DFT results

## hydroxylated monoclinic HfO2(-111), with 2.3 terminal OH, 2.3 bridging OH and 2.3 H2O per nm², surface O atom (bonded to H and Hf, and to Zn of the adsorbate; 0.2 Å below the adsorbate-free surface's top heavy atom) beside the adsorbed product of the step O-H* + ZnEt2 → O-ZnEt* + C2H6, coverage 0.76 per nm²
HSE06 ΔSCF on r²SCAN+rVV10 geometries results
remark: its lab check passed, but had no case like this; the product may have lower forms
core-level O 1s binding energy (from the vacuum level of the adsorbate-free surface, calibrated to one measured line): 536.30 eV
core-level O 1s binding-energy shift (relative to the substrate's own line): 1.57 eV

## α-cristobalite SiO2(101) surface with 4.9 single silanol groups per nm², surface O atom (bonded to Si, and to Ru of the adsorbate; 0.4 Å below the adsorbate-free surface's top heavy atom) beside the adsorbed product of the step O-Ru(EtCp)* + H2O + H2O → O-Ru(OH)* + EtCpH + H2O (earlier: Ru(EtCp)(dmpd) binds at O-H and loses dmpd as Hdmpd; dmpd = 2,4-dimethylpentadienyl), at a coverage of 0.61/nm²
PBEsol ΔSCF on r²SCAN+rVV10 geometries results
remark: its lab check passed, but had no case like this; the product may have lower forms
core-level O 1s binding energy (from the vacuum level of the adsorbate-free surface, calibrated to one measured line): 537.07 eV
core-level O 1s binding-energy shift (relative to the substrate's own line): -0.87 eV

## amorphous Al2O3 between TaN(001) electrodes, O atom (bonded to 2 Al at 1.80 to 1.95 Å and 1 Ta at 2.12 Å; 1.9 Å into the amorphous Al2O3 from the electrode's outer plane) in a stack
LAK ΔSCF on r²SCAN geometries results
remark: atoms' shifts narrowly missed their lab check; one small model of the interface; the stack has a lower, rebuilt form; the oxide's binding energies are probably too high
core-level O 1s binding energy (from the Fermi level, calibrated to one measured line): 531.64 eV

## bare diamond(100), with symmetric dimers (2×1), O atom (in OH; bonded to H, and to C of the surface) of reacted H2O (split into OH (on C) and H (on C)), coverage 0.99 per nm²
HSE06 ΔSCF on r²SCAN+rVV10 geometries results
remark: other products may be lower
core-level O 1s binding energy (from the vacuum level of the adsorbate-free surface, calibrated to one measured line): 538.11 eV

## Si(100)-(2×1), with one F on each dimer atom, O atom (in C5H2F6O2; bonded to H and C; donating an H bond to O) of reacted hexafluoroacetylacetone (enol) (inserted into a surface Si-Si bond), coverage 0.85 per nm²
PBEsol ΔSCF on r²SCAN+rVV10 geometries results
remark: its lab check passed, but had no case like this; other products may be lower
core-level O 1s binding energy (from the vacuum level of the adsorbate-free surface, calibrated to one measured line): 539.22 eV

## pristine α-Al2O3(0001), surface O atom (bonded to 2 Al, and to Si of the adsorbate; 0.2 Å above the adsorbate-free surface's top heavy atom; one of 2 alike) beside the adsorbed product of the step SiCl3* → SiCl2* + Cl* (earlier: Si2Cl6 dissociates at its bond to SiCl3; SiCl3 = trichlorosilyl), at a coverage of 0.73/nm²
HSE06 ΔSCF on r²SCAN+rVV10 geometries results
remark: its lab check passed, but had no case like this; the product may have lower forms
core-level O 1s binding energy (from the vacuum level of the adsorbate-free surface, calibrated to one measured line): 537.17 eV
core-level O 1s binding-energy shift (relative to the substrate's own line): 1.94 eV

## clean monoclinic ZrO2(-111) surface, surface O atom (bonded to 2 Zr, and to Ti of the adsorbate; 0.1 Å above the adsorbate-free surface's top heavy atom) beside intact adsorbed Ti(NMe2)4, at a coverage of 0.75/nm²
HSE06 ΔSCF on r²SCAN+rVV10 geometries results
remark: its lab check passed, but had no case like this
core-level O 1s binding energy (from the vacuum level of the adsorbate-free surface, calibrated to one measured line): 534.48 eV
core-level O 1s binding-energy shift (relative to the substrate's own line): -0.70 eV

## m-phase ZrO2(010) film between TiN(001) contacts with 5.5 added oxygen atoms per square nanometer, O atom (bonded to 1 Ti at 1.92 Å and 2 Zr at 2.02 to 2.27 Å; 2.8 Å from the defect's centre; 2.1 Å into the monoclinic ZrO2(010) from the electrode's outer plane) at C on N's site (in the electrode's outer plane) in a stack
PBEsol ΔSCF on r²SCAN geometries results
remark: atoms' shifts narrowly missed their lab check; one small model of the interface; the oxide's binding energies are probably too high
core-level O 1s binding energy (from the Fermi level, calibrated to one measured line): 530.04 eV

## adsorbate-free Cu(111), O atom (bonded to P, and to Cu of the surface) of intact adsorbed BuPO3H2, at a coverage of 0.67/nm²
RPBE ΔSCF on r²SCAN+rVV10 geometries results
remark: its lab check passed, but had no case like this
core-level O 1s binding energy (from the Fermi level, calibrated to one measured line): 531.29 eV

## adsorbate-free Pt(111), O atom (in C5MoO5; bonded to C; O-C 1.13 Å) of reacted Mo(CO)6 (split into C5MoO5 (on Pt) and CO (on Pt)), at a coverage of 0.94/nm²
r²SCAN ΔSCF on r²SCAN+rVV10 geometries results
remark: its lab check passed, but had no case like this; other products may be lower; a charge-transfer final state, so the main line may lie higher
core-level O 1s binding energy (from the Fermi level, calibrated to one measured line): 532.63 eV

## clean wz-ZnO(10-10) surface, surface O atom (bonded to 3 Zn, and to Si of the adsorbate; 0.1 Å below the adsorbate-free surface's top heavy atom) beside reacted Si2H6 (split into H4Si2 (on O and Zn) and 2 × H (on Zn)), at a coverage of 0.75/nm²
HSE06 ΔSCF on r²SCAN+rVV10 geometries results
remark: its lab check passed, but had no case like this; other products may be lower
core-level O 1s binding energy (from the vacuum level of the adsorbate-free surface, calibrated to one measured line): 536.47 eV
core-level O 1s binding-energy shift (relative to the substrate's own line): 1.10 eV

## pristine (0001) facet of hexagonal-phase La2O3, surface O atom (bonded to 4 La; 0.9 Å below the adsorbate-free surface's top heavy atom) beside reacted HBr (split into Br (on La) and H (on O)), at a coverage of 0.83/nm²
PBEsol ΔSCF on r²SCAN+rVV10 geometries results
remark: its lab check passed, but had no case like this; other products may be lower; a little less sure, as it converged slowly
core-level O 1s binding energy (from the vacuum level of the adsorbate-free surface, calibrated to one measured line): 533.27 eV

## hydroxylated β-Ga2O3(010), with 5.8 terminal OH and 5.8 bridging OH per nm², surface O atom (bonded to H and Ga, and to Zn of the adsorbate; 0.2 Å below the adsorbate-free surface's top heavy atom; one of 2 alike) beside the adsorbed product of the step O-H* + O-ZnEt* → (O)2Zn* + C2H6 (earlier: ZnEt2 binds at O-H and loses Et as C2H6), coverage 0.73 per nm²
HSE06 ΔSCF on r²SCAN+rVV10 geometries results
remark: its lab check passed, but had no case like this; the product may have lower forms
core-level O 1s binding energy (from the vacuum level of the adsorbate-free surface, calibrated to one measured line): 537.35 eV
core-level O 1s binding-energy shift (relative to the substrate's own line): 1.60 eV

## O-covered Mo(110) (0.50 ML, threefold sites, 2×1), surface O atom (bonded to 3 Mo, and to Mo of the adsorbate; 0.1 Å above the adsorbate-free surface's top heavy atom) beside intact adsorbed MoOCl4, at a coverage of 0.89/nm²
r²SCAN ΔSCF on r²SCAN+rVV10 geometries results
remark: its lab check passed, but had no case like this; partly dissociated, with a bond stretched by over 18%; at best metastable, as a reacted form is lower
core-level O 1s binding energy (from the Fermi level, calibrated to one measured line): 530.42 eV

## amorphous InGaZnO4 surface with OH at an areal density of 6.9 nm⁻², surface O atom (bonded to Ga, Zn and In, and to Hf of the adsorbate; 1.9 Å below the adsorbate-free surface's top heavy atom) beside the adsorbed product of the step O-HfCl3* + H2O → O-HfCl2(OH)* + HCl (earlier: HfCl4 binds at O-H and loses Cl as HCl), at a coverage of 0.86/nm²
HSE06 ΔSCF on r²SCAN+rVV10 geometries results
remark: its lab check passed, but had no case like this; one small patch, and a learned potential made the glass; the surface is metastable, as it has a lower form; the product may have lower forms
core-level O 1s binding energy (from the vacuum level of the adsorbate-free surface, calibrated to one measured line): 534.85 eV
core-level O 1s binding-energy shift (relative to the substrate's own line): 0.32 eV

## pristine TiN(100), O atom (in C4H10O3P; bonded to H and P) of reacted BuPO3H2 (split into C4H10O3P (on Ti) and H (on Ti)), at a coverage of 0.56/nm²
RPBE ΔSCF on r²SCAN+rVV10 geometries results
remark: its lab check passed, but had no case like this; other products may be lower; the hole is probably overscreened in this small cell
core-level O 1s binding energy (from the Fermi level, calibrated to one measured line): 532.35 eV

## bare (001) surface of C54-TiSi2, O atom (bonded to Mo, and to Ti of the surface) of intact adsorbed MoOCl4, at a coverage of 0.64/nm²
RPBE ΔSCF on r²SCAN+rVV10 geometries results
remark: its lab check passed, but had no case like this; the thin slab distorts; the surface is metastable, as it has a lower form; partly dissociated, with a bond stretched by over 18%; at best metastable, as a reacted form is lower
core-level O 1s binding energy (from the Fermi level, calibrated to one measured line): 529.36 eV

## adsorbate-free W(110), O atom (in C11H10Co2O5; bonded to C, and to 3 W of the surface) of the adsorbed product of the step CCTBA → CO* + C11H10Co2O5* (CCTBA dissociates at its Co-C bond), at a coverage of 0.88/nm²
r²SCAN ΔSCF on r²SCAN+rVV10 geometries results
remark: its lab check passed, but had no case like this; the product may have lower forms
core-level O 1s binding energy (from the Fermi level, calibrated to one measured line): 532.14 eV

## clean anatase TiO2(101), surface O atom (bonded to 2 Ti, and to Si of the adsorbate; 0.1 Å above the adsorbate-free surface's top heavy atom) beside reacted SiH2Cl2 (split into ClH2Si (on O and Ti) and Cl (on Ti)), at a coverage of 0.86/nm²
r²SCAN ΔSCF on r²SCAN+rVV10 geometries results
remark: its lab check passed, but had no case like this; other products may be lower
core-level O 1s binding energy (from the vacuum level of the adsorbate-free surface, calibrated to one measured line): 536.67 eV
core-level O 1s binding-energy shift (relative to the substrate's own line): 1.09 eV
initial-state part of the O 1s shift (relative to the substrate's own line): 0.20 eV
final-state (screening) part of the O 1s shift (relative to the substrate's own line): 0.89 eV

## (10-10)-oriented GaN whose outermost Ga atoms each carry one NH2 and whose outermost N atoms each carry one H, O atom (in C5H7O2, which has no bond to the surface; bonded to C; accepting 3 H bonds from N; one of 2 alike) of reacted acetylacetone (enol) (split into C5H7O2 (with no bond to the surface) and H (on N)), at a coverage of 1.01/nm²
HSE06 ΔSCF on r²SCAN+rVV10 geometries results
remark: its lab check passed, but had no case like this; other products may be lower
core-level O 1s binding energy (from the vacuum level of the adsorbate-free surface, calibrated to one measured line): 534.87 eV

## pristine Cu2O(111), surface O atom (bonded to 3 Cu, and to Zn of the adsorbate; 0.3 Å below the adsorbate-free surface's top heavy atom) beside reacted ZnEt2 (split into C2H5Zn (on Cu and O) and C2H5O (with O from the slab, with no bond to the surface)), at a coverage of 0.81/nm²
HSE06 ΔSCF on r²SCAN+rVV10 geometries results
remark: its lab check passed, but had no case like this; another termination may be more stable; the surface is metastable, as it has a lower form; includes a rearrangement of the slab; other products may be lower
core-level O 1s binding energy (from the vacuum level of the adsorbate-free surface, calibrated to one measured line): 535.50 eV
core-level O 1s binding-energy shift (relative to the substrate's own line): -0.17 eV

## pristine MgO(100), surface O atom (bonded to 5 Mg, and to Cl of the adsorbate; 0.2 Å above the adsorbate-free surface's top heavy atom) beside intact adsorbed ClF3, at a coverage of 0.71/nm²
HSE06 ΔSCF on r²SCAN+rVV10 geometries results
remark: its lab check passed, but had no case like this; at best metastable, as a reacted form is lower; less sure, as electrons probably drifted into a level that the hole pulls down
core-level O 1s binding energy (from the vacuum level of the adsorbate-free surface, calibrated to one measured line): 535.03 eV
core-level O 1s binding-energy shift (relative to the substrate's own line): 1.34 eV

## bare bixbyite Y2O3(111), O atom (bonded to Mo) of intact adsorbed MoO2Cl2, coverage 0.52 per nm²
r²SCAN ΔSCF on r²SCAN+rVV10 geometries results
remark: its lab check passed, but had no case like this; partly dissociated, with a bond stretched by over 18%; at best metastable, as a reacted form is lower; less sure, as electrons probably drifted into a level that the hole pulls down
core-level O 1s binding energy (from the vacuum level of the adsorbate-free surface, calibrated to one measured line): 536.11 eV
core-level O 1s binding-energy shift (relative to the substrate's own line): 2.30 eV
final-state (screening) part of the O 1s shift (relative to the substrate's own line): -0.22 eV

## Ge(100)(2×1) with 0.5 ML OH and 0.5 ML H paired on each dimer, with OH confined to one side of the row, O atom (in C9H21O3Ti; bonded to C and Ti; one of 3 alike) of the adsorbed product of the step O-H* + Ti(OiPr)4 → O-Ti(OiPr)3* + iPrOH, at a coverage of 0.78/nm²
PBEsol ΔSCF on r²SCAN+rVV10 geometries results
remark: its lab check passed, but had no case like this; the product may have lower forms
core-level O 1s binding energy (from the vacuum level of the adsorbate-free surface, calibrated to one measured line): 535.91 eV